Computed values

Within HSE06 ΔSCF on r²SCAN geometries, an O atom (neighbours Zn at 1.89 Å (which has 4 O), In at 2.07 Å (5 O), In at 2.23 Å (5 O)) in amorphous InGaZnO4 of low density (4.75 g/cm³) (defect-free, quenched sample 6) (remark: not checked against measurements; a learned potential made the glass) is found to have a ΔBE(O 1s) relative to the O mean in the defect-free film of -0.71 eV.